Computed values

Compound & Case & Method & Remark & Bond dissociation energy at 0 K [eV] \\
\hline
reaction H$_{2}$CN(g) → CH$_{2}$(g) + N(g) & parent molecule: methaniminyl radical & CCSD(T)//ωB97X-D3(BJ) & not checked against measurements & 6.30 \\